Formula	Symmetry	Theory	Spin splitting between the valence band edges [eV]	Opposite-spin conduction band edge above the CBM [eV]
PbPuV2O8	C2/m, no. 12	r²SCAN+U	0.55	0.95